| compound | symmetry | case | functional | result |
|---|---|---|---|---|
| hexagonal VN (vanadium(III) nitride) | P63/mmc | on the lattice of FeN | PBE | mean NN distance 2.013 Å; V-site bond length averaged over the 6 nearest neighbours 2.013 Å |
| GdN | Fm-3m | -4.5% biaxial strain in the (001) plane, other dimensions held | PBEsol | mean NN distance 2.352 Å; minimum first-shell distance around N 2.352 Å; longest N–neighbour distance in the first coordination sphere 2.462 Å |
| thortveitite-type indium pyrosilicate | - | on the lattice of Y2Si2O7 | r2SCAN | mean NN distance 1.752 Å; In-site bond length averaged over the 6 nearest neighbours 2.252 Å |
| trigonal Ru7Rh2Pt5 | P3m1 | +2.4% biaxial strain in the (10-10) plane, other dimensions held | PBEsol | mean NN distance 2.652 Å; minimum first-shell distance around Pt 2.730 Å; longest Pt–neighbour distance in the first coordination sphere 2.951 Å |